Calculations on tetragonal perovskite lead titanate (ε_[001] = -1.5%, uniaxial) with PBE yield an energy relative to the unstrained cell of 0.436 meV/atom and a uniaxial stress, positive in tension of -0.401 GPa.
Calculations on Ge₂Sb₂Te₅ (GST) (P1̄) (P1̄ ordering, 50% unlike pairs) with HSE03 yield a calculated band gap of 0.40 eV. As measured, Ge2Sb2Te5 (amorphous) has an optical gap of 0.7 eV (approximate).
Calculations on InOBr (indium oxybromide) (Pmmn) (ε_[010] = +1.5%, uniaxial) with HSE06@PBE yield a calculated band gap of 2.98 eV.
Calculations on GeCuPF (P4/mmm) with PBE (remark: without LO-TO splitting) yield a highest zone-center phonon frequency of 400 cm-1.
Calculations on In₂GaAlAs₄ (Pmm2) (in the unit cell of In₂GaAlSb₄) with PBE yield a bulk modulus of 15 GPa.
With SCAN, we obtain for Mo₄S₅SeTe₂ (P3m1) (ε_biax = -4.5% in the (0001) plane, all other strains zero) (remark: doubtful: the gap is so narrow that the bands may be crossed or inverted) a calculated smallest direct gap of 0.632 eV.
Calculations on Mn₅Pt₃Ni₂ (P4/mmm) with PET-OMat-S (machine-learned potential) yield a volume of 13.9 Å³/atom.
With PBE, we obtain for sinoite (disilicon dinitride oxide) (at 5 gigapascals) a lowest optical phonon at the zone centre (negative if imaginary) of 198.1 cm⁻¹, a mean electronic relative permittivity of 3.387 and a long-wavelength refractive index (mean over directions) of 1.840. In experiments on Si2N2O (sinoite, Cmc21) at ambient pressure, the refractive index is 1.855 (at 589 nm, middle principal value).
With PET-OMat-S (machine-learned potential), we obtain for wurtzite indium nitride (P6₃mc) (remark: doubtful: it includes the strain energy of another functional's geometry) a formation energy of 0.03 eV/atom. Experimentally, it has a formation enthalpy of -4.8 kcal/mol (298 K).
Calculations on RbSrFe₄As₄ (C2/m) with rSCAN yield a density of states within about 0.2 eV of the Fermi level of 0.571 states/eV per atom, a spin polarisation near the Fermi level of -3.32 % and a largest spin moment on one atom of 2.303 μB.
With PBE, we obtain for Nb₄V₂Ir₆Zn (R3̄m) a lattice constant a of 5.231 Å and a lattice constant c of 25.94 Å.
With PBE, we obtain for cubic barium zirconate (Pm3̄m) (initial space group Amm2) an energy relative to the Pm-3m structure of 0.00 meV/atom.
Calculations on hexagonal cadmium telluride with PBEsol yield a lattice constant a of 4.585 Å, a lattice constant c of 7.520 Å, a density of 5.822 g/cm³, a mean distance to the nearest neighbour of 2.811 Å, a shortest distance from Te to its first shell of neighbours of 2.811 Å and a longest distance from Te to its first shell of neighbours of 2.816 Å. When CdTe (P63mc) is measured, a = 4.57, c = 7.47 Å (hexagonal) and the density is 5.9 g/cm³ (wurtzite, 300 K).
Calculations on AuCu3Sn4 (C2/m) with PW91+SOC yield a calculated band gap of 0.00 eV.
Calculations on W4S3Se5 (Cm) (+1.5% biaxial strain in the (100) plane) with CHGNet 0.3.0+D3(BJ) (machine-learned potential) yield an energy relative to the unstrained cell of 5.852 meV/atom and a mean in-plane stress, positive in tension of 3.478 GPa.
Calculations on In₂GaAs₃ (I4̄m2) with PBE yield a formation energy of -0.26 eV/atom.
Calculations on K₂Na₄MnO₅ (Cmcm) with PBE+U yield a net magnetic moment of 0.25 μB/atom.
Calculations on dhcp Al (P63/mmc) (at 1.5 GPa) with LDA yield a density of states within about 0.2 eV of the Fermi level of 0.396 states/eV per atom and a mean Fermi velocity of 13.02 10⁵ m/s.
With PBE, we obtain for CdCO3 (R-3c) (on the lattice of MnCO3) an elastic constant C33 of 151.3 GPa, an elastic constant C44 of 46.08 GPa, a Poisson's ratio (Hill average) of 0.398, a longitudinal speed of sound in a polycrystal of 6.247 km/s, a transverse speed of sound in a polycrystal of 2.567 km/s and an elastic Debye temperature of 394.9 K.
With PBEsol, we obtain for Zn₄GeSiO₈ (I4̄) (ε_[100] = +4.5%, uniaxial) (remark: doubtful) a hole mass (harmonic mean over directions) of 3.247 m_e.
Calculations on Ru₂PtNi (P4mm) (biaxially strained by +2.4% in the (001) plane) with PBE yield a density of states within about 0.2 eV of the Fermi level of 1.359 states/eV per atom, a mean Fermi velocity of 3.407 10⁵ m/s, an energy relative to the unstrained cell of 16.74 meV/atom and a mean in-plane stress, positive in tension of 8.027 GPa.
With PBEsol, we obtain for NbTiO4 (Pmn21) (remark: doubtful) a density of states within about 0.4 eV of the Fermi level of 0.420 states/eV per atom.
Calculations on CuS (P42/mmc) with PBEsol+D3(BJ) yield a density of states within about 0.2 eV of the Fermi level of 0.378 states/eV per atom and a mean Fermi velocity of 6.440 10⁵ m/s.
With PBE, we obtain for RuCoNiSi₆ (P3m1) (at 4.5 gigapascals) a density of states within about 0.2 eV of the Fermi level of 0.361 states/eV per atom.